Calculated properties

Task: estimate the HSE06 result for the complex formed by an interstitial copper atom and silicon at the hafnium position in monoclinic HfO2 [P21/c] (charge 0, spin 1/2, about C1 symmetry, nucleus: O with 3 Hf at 2.04 to 2.21 Å and 1 Cu at 2.22 Å, 2.22 Å from the atom with the most spin).
Answer: principal ¹⁷O hyperfine value (smallest in size) -24.5 MHz, principal ¹⁷O hyperfine value (middle in size) -24.6 MHz, principal ¹⁷O hyperfine value (largest in size) -37.2 MHz and core-polarization part of the isotropic ¹⁷O hyperfine coupling 2.87 MHz

Q: What does HSE06 give for the complex formed by scandium at the zirconium position and chlorine at the oxygen position in monoclinic ZrO2 (charge +1, spin 1/2, on the O site with 3 Zr at a mean 2.09 Å, about C1 symmetry, nucleus: O with 3 Zr at 2.04 to 2.17 Å, 2.65 Å from the atom with the most spin) (remark: this charge is never the stable one)?
A: The principal ¹⁷O hyperfine value (smallest in size) is -0.54 MHz, the principal ¹⁷O hyperfine value (middle in size) is -0.84 MHz, the principal ¹⁷O hyperfine value (largest in size) is -26.0 MHz and the core-polarization part of the isotropic ¹⁷O hyperfine coupling is 7.03 MHz.